Simulation summary

| formula | case | functional | remark | mean initial-state C 1s binding-energy shift (relative to the mean line inside the 4H-SiC) [eV] | lowest initial-state C 1s binding-energy shift (relative to the mean line inside the 4H-SiC) [eV] | highest initial-state C 1s binding-energy shift (relative to the mean line inside the 4H-SiC) [eV] |
|---|---|---|---|---|---|---|
| 4H-SiC(112̄0) with an overlayer of SiO₂ | model's 5 C atoms bonded to three Si and one O in the 4H-SiC in a stack | PBEsol on HSE06 geometries | atoms' shifts narrowly missed their lab check; one small model of the interface | 1.21 | 0.96 | 1.48 |